Al$_{2}$InGaO$_{6}$ (R3, No. 146) by DFT-PBEsol -> heat of formation -2.43 eV per atom